[DFT (PBEsol)] hydroxylated α-Al2O3(0001) surface with 15.3 bridging OH groups per nm², band of the symmetric Mo-O stretch of O bonded to two Al and Mo (mixed with the skeletal bend at Al bonded to six O; bend of OH bonded to two Al; one mode per cell) at the reacting site before the step O-H* + (O)2MoF4* → (O)3MoF3* + HF (earlier: MoF6 binds at O-H and loses F as HF, then the grafted group loses F as HF to another O-H), cell area 1.4 nm²: average bond length for the stretching mode = 1.846 Å
[r2SCAN+rVV10] ZrSiO4 in non-crystalline form, reaction Zr-O + NH3 → Zr-NH2 + H-O of one molecule with one Zr-O bond, d(Zr–O) = 2.19 Å, chosen as typical, attacked ZrO_7 site, leaving O coordinated by 1 Si and 2 Zr (102°, 105° to the bond), molecule beside the bond, unreacted (remark: a learned potential made the glass; other bonds change too): distance of the departing oxygen atom from the attacked zirconium atom = 2.22 Å, Zr–N distance (attacked atom to the molecule's N) = 3.79 Å, interatomic distance between the reacting molecule's N and the migrating H = 1.02 Å, d(O_leaving–H_transferred) = 3.76 Å
[HSE06+D3(BJ)//r2SCAN+rVV10] 2-atom Ta nanocluster on a single-layer 1T-SnS2 nanosheet, lowest-energy isomer located, incl. any surface reaction (remark: the same calculation in r2SCAN+rVV10 missed its lab check; it reacts with the surface, and a lower structure may well be missing): binding energy per atom relative to free atoms (positive = bound) = 7.84 eV
[DFT (PBEsol)] otherwise hydrogen-saturated 2×1 silicon (001) surface, band of the Si-Cl stretch of Cl bonded to Si (one mode per cell) at the reacting site before the step Cl* + H* → HCl(g) (with one atom from each of two neighbouring top atoms that aren't dimerised (SiH-Cl and SiH-H); each site atom also has an outer H), cell area 2.4 nm²: harmonic frequency = 521 cm^-1
[hybrid DFT (HSE06)] O interstitial defect in the vicinity of the orthorhombic Hf0.5Zr0.5O2(100)/a-SiO2 interface, on the a-SiO2 side, 4.8 Å from interface 1, bonds to Si: 2 at charge 0, 2 at charge -2 (remark: one site in one model; the defect moves or rebonds away from this site; its depth differs with its charge; this method missed its lab check; includes rebonding): ΔQ between the relaxed geometries of charge states 0 and -2 = 20.1 amu^½ Å
[DFT (r2SCAN)] monoclinic HfO2 (P21/c), N on O's site next to interstitial Cu, charge 0, on the O site with 4 Hf at 2.14 to 2.25 Å: Bader atomic charge at a single Hf site (distance to defect centre: 2.2 Å) = 2.57 e, mean QTAIM charge q(Hf) of 2 atoms 2.3 Å from the centre of the defect = 2.59 e, Bader charge on a single O atom at 2.4 Å from the defect centre, the lower of 2 distinct values there = -1.37 e, Bader charge of one O atom 2.4 Å from the defect center (higher value of the 2 types at that distance) = -1.30 e, mean QTAIM charge q(O) of 2 atoms 2.6 Å from the centre of the defect = -1.33 e, Bader atomic charge at a single O site (distance to defect centre: 2.8 Å) = -1.28 e
[rev-vdW-DF2 with HSE06 band edges] cubic Al8 As7 Sb1 (F-43m), Te atom occupying an As lattice site (TeAs), ordered-alloy host, defect on the 24g position with 4 Al neighbours (mean distance 2.47 Å), pure elements as chemical-potential references, Δμ = 0 (remark: not checked against measurements): formation energy (EF = Eg/2) = 0.44 eV, defect charge state q (EF at midgap) = 1 e
[DFT (LDA)] polar orthorhombic (Pca21) Hf0.5Zr0.5O2 with Be on 3.12% of the cation sites and compensating vacancies on 1.56% of the O sites, (111) film at +2% biaxial strain, one quasi-random Zr16Hf15BeO63 cell, uniform polarization reversal with the polar and spacer layers swapping roles (remark: not checked against measurements): energy of the switched state relative to the initial state, with the dopant sites unchanged = 2.2 meV per formula unit, switched charge density along c divided by two (Ps) = 44.7 μC/cm²
[ωB97M-V/SMD//B3LYP-D4 with no outer waters] neutral complex [Ca(C2H3O2)(OH)(H2O)4] in water, distorted capped octahedral, singlet, ligand bound by 2 carboxyl O; ligand, in any protonation state: acetate: IAO-derived charge on the calcium atom = 1.76 e, IAO-based charge of coordinated acetate = -0.91 e, average intrinsic atomic orbital (IAO) charge per coordinated water molecule = -0.02 e, hydroxide ligand IAO charge = -0.77 e, IAO charge on the most positive H = 0.430 e
[optB88-vdW//rev-vdW-DF2] the reaction Si(CH3)2(OC(CH3)(CHC(CH3)(O)))* → acac* + Si(CH3)2* on Cu(111), acac: acetylacetonate (remark: the same calculation in rev-vdW-DF2 missed its lab check; no saddle was found on the path): proposed-path barrier height above the adsorbed initial state = 0.87 eV
[RPBE//rev-vdW-DF2] CH3CH(CH3)OH(a) → CH3CH(CH2)OH(a) + H(a) on the Pt(111) facet: TS energy vs. gas-phase reactant = 1.19 eV
[rev-vdW-DF2//r2SCAN+rVV10] fluorinated ZnO(10-10) in the wurtzite structure, 11.9×10¹⁴ F/cm², ligand transfer F* + SiHCl3 → Cl* + SiHFCl2, which hands Cl to a top Zn atom (originally bonded to 4 F and 1 O), 1.34 nm² surface cell (remark: not checked against measurements; the surface is metastable, as it has a lower form): energy of the lowest-energy bound state located relative to the separated reactants = -1.38 eV
[DFT (r2SCAN)] amorphous InGaZnO4 quenched at 3 K/ps, In atom (bonded to 6 O at 2.09 to 2.47 Å), defect-free quenched configuration #6 (remark: such values missed their lab check, which had only other elements; a learned potential made the glass): ¹¹⁵In C_Q = -150 MHz, ηQ = 0.09
[LAK with a full core hole on r2SCAN geometries] amorphous In-Ga-Zn oxide (In:Ga:Zn = 1:4:1), O atom (neighbours Ga at 1.84 Å (which has 4 O), Ga at 1.89 Å (5 O), Ga at 2.22 Å (5 O); 3.43 Å from the defect) at an O vacancy (charge 0; the missing O was bonded to 3 Ga; nearest metals Ga at 1.5 Å, Ga at 1.6 Å, Ga at 2.6 Å, Ga at 3.5 Å and Zn at 3.5 Å), 1 eV broadening, energy scale calibrated to ZnO's measured peak (remark: such values missed their lab check; a learned potential made the glass): onset energy of the oxygen K-edge NEXAFS spectrum at the 0.25 Mb level = 532.05 eV, centroid energy of the O K-edge absorption spectrum between 528 and 548 eV = 538.64 eV, 1st peak energy in O K-XANES (of 4 peaks) = 534.1 eV, position of the 2nd of 4 oxygen K-edge absorption peaks = 535.8 eV, O K-edge XANES peak position (peak 3 of 4) = 538.7 eV, O K-edge NEXAFS peak position (4th of 4) = 546.0 eV
[HSE06 ΔSCF on r2SCAN+rVV10 geometries] (0001) face of beta-Si3N4 bearing 6.0 OH and 6.0 NH species per square nanometre, C atom (in C16H40N4Ta, which has no bond to the surface; bonded to 3 H and C; one of 9 alike) of reacted Ta(NtBu)(NEt2)3 (turned into C16H40N4Ta (with H from the slab, with no bond to the surface)), adsorption density 0.67 nm⁻² (remark: its lab check passed, but had no case like this; the surface is metastable, as it has a lower form; other products may be lower): C 1s BE (vs. E_vac of the adsorbate-free surface, one-point calibration to experiment) = 290.86 eV
[ωB97M-V/SMD//B3LYP-D4 with 12 explicit outer waters] [Cr(C2HO4)(H2O)4]²⁺ dissolved in water, octahedral, quartet, ligand bound by 2 carboxyl O, protonated at carboxyl O; ligand, in any protonation state: oxalate: net intrinsic atomic orbital charge of the outer-sphere water molecules = 0.88 e